{"formula": "Fe2CuAlC", "sg": "P4/mmm", "xc": "PBEsol", "electronic density of states near the Fermi level (within about 0.2 eV) [states/eV per atom]": 0.870, "spin polarization P close to the Fermi level [%]": -64.72, "maximum spin magnetic moment on a single atom [Bohr magnetons]": 0.562, "MCA energy (positive for easy-axis anisotropy) [meV/atom]": 0.017, "uniaxial magnetocrystalline anisotropy constant K_u (positive for easy axis) [MJ/m³]": 0.259, "atomic orbital magnetic moment (most magnetic element) [Bohr magnetons]": 0.016}
{"formula": "V6CrGe", "sg": "Pm-3", "case": "-2.4% uniaxial strain along [001]", "xc": "MS1", "electronic density of states near the Fermi level (within about 0.2 eV) [states/eV per atom]": 0.807}